Within rev-vdW-DF2, PdNiAuIn [Pmmm] (-2% biaxial strain in the (001) plane) (remark: doubtful) is found to have a Fermi velocity averaged over the Fermi surface of 4.200 10⁵ m/s.
CaSnAs2O8 [C2/m, No. 12] was studied in HSE06 hybrid DFT, where its mass per unit volume equals 4.376 g/cm³, its average nearest-neighbor distance equals 1.755 Å, its unit-cell edge length a equals 8.250 Å, its b lattice parameter equals 5.532 Å, its c-axis length equals 7.261 Å and its conventional unit-cell parameter β equals 90.60 °.
BeAg2PbSe4 [I-4, No. 82] was studied in HSE06 hybrid DFT, where its theoretical minimum direct band gap equals 0.734 eV and its hole effective mass (harmonic mean over directions) equals 0.385 m0.
Within DFT (PBEsol), Al2NP [Pmm2, No. 25] is found to have a softest optical mode frequency at q = 0 (negative if unstable) of 101.2 cm^-1.
Within r2SCAN meta-GGA, MgZn2F6 [P-31m] (at 12 GPa) (remark: doubtful: two programs disagree under PBEsol) is found to have a birefringence n∥ − n⊥ relative to the optic axis of -0.041.
Hf3Te2 [I4/mmm, No. 139] (+1.5% uniaxial strain parallel to [100]) was studied in r2SCAN+rVV10, where its mean density of states in a window of roughly ±0.2 eV centred on EF equals 0.429 states/eV per atom, its strain energy per atom equals 1.606 meV atom⁻¹ and its uniaxial stress σ (positive in tension) equals 1.492 GPa.
Within HSE06+BSE, ordered Mg0.5Zn0.5O [R-3m, No. 166] (sheared by +3.6% between the [0001] and [11-20] axes) is found to have a n at 589 nm including e–h interaction of 2.023.
Within DFT (PBEsol), lutetium pyrogermanate (Lu2Ge2O7) [C2/m, No. 12] is found to have a theoretical minimum direct band gap of 3.773 eV.
Rb2KInI3Br [Pm, No. 6] was studied in PET-OMat-S (machine-learned potential), where its ΔHf equals -1.41 eV/atom.
SrAl2S2Se2 [Cccm] was studied in r2SCAN meta-GGA, where its average high-frequency dielectric constant equals 4.536 and its mean long-wavelength refractive index equals 2.130.
ordered TlHf0.5Zr0.5S2Cl [Pm, No. 6] was studied in HISS, where its bulk elastic modulus equals 30 GPa.
Sr2BiSbO6 [R-3, No. 148] was studied in BEEF-vdW, where its ΔHf equals -2.13 eV/atom.